{"formula": "Pd grain-boundary diffusion in fcc Au along the Σ5 (310)[001] symmetric tilt boundary", "xc": "r²SCAN", "remark": "this method missed its lab check; may depend on the cell's width", "relative stability of the Pd interstitial/interstitialcy (energy above the lowest-energy Pd state there) [eV]": 0.72}